Computed values

| crystal | space group | theory | result |
|---|---|---|---|
| tetragonal Co3IrAl4 | P4/mmm | DFT-r2SCAN | nearest neighbours (Co–Al) 2.46 Å; nearest neighbours (Ir–Al) 2.57 Å |
| monoclinic CdZnO2 | P2_1 | DFT-r2SCAN | nearest neighbours (Zn–O) 1.94 Å; nearest neighbours (Cd–O) 2.27 Å |
| tetragonal Pu2TcIn | P4/mmm | DFT-r2SCAN | nearest neighbours (Pu–Tc) 2.94 Å; nearest neighbours (In–In) 3.20 Å |
| Sr2CaTaO6 | P21/c | DFT-r2SCAN | nearest neighbours (Ta–O) 1.99 Å; nearest neighbours (Ca–O) 2.30 Å; nearest neighbours (Sr–O) 2.50 Å |
| monoclinic Sr3Sn2As4 | P2_1/c | r2SCAN+rVV10 | nearest neighbours (Sn–As) 2.57 Å; nearest neighbours (Sr–As) 3.12 Å |
| ZrPd6Pt | P4/mmm | DFT-r2SCAN | nearest neighbours (Pd–Pd) 2.78 Å; nearest neighbours (Pd–Pt) 2.78 Å; nearest neighbours (Zr–Pd) 2.78 Å |
| orthorhombic HfNbSi | Pnma | DFT-r2SCAN | nearest neighbours (Nb–Si) 2.60 Å; nearest neighbours (Hf–Si) 2.75 Å |
| orthorhombic CaCuScTe2S | Cmcm | DFT-r2SCAN | nearest neighbours (Cu–S) 2.34 Å; nearest neighbours (Cu–Te) 2.61 Å; nearest neighbours (Sc–S) 2.70 Å; nearest neighbours (Ca–S) 2.92 Å |